Calculated properties

1. V₂Pt₃ (Immm): r²SCAN maximum magnetic moment on an individual atom 1.31 Bohr magnetons, saturation magnetisation μ_0M_s 0.00 T, absolute value of the spin polarization at E_F 0.00 %, energy gain of the FM state over the most stable alternative spin configuration -86 meV per magnetic atom
2. ordered HgSn₀.₅Si₀.₅As₂ (I-4): HSE calculated bandgap energy 0.00 eV